SrAuBiSe3 (P21/m), neutral Sr-on-Bi antisite, 24-atom cell, from the pure elements by WC (remark: doubtful: it includes the strain energy of another functional's geometry) => ΔEf -2.7 eV
Hf2ZrV2Se10 (C2/m), sheet, 2 layers by r2SCAN+D3(BJ) => energy of cleavage 0.4 J/m^2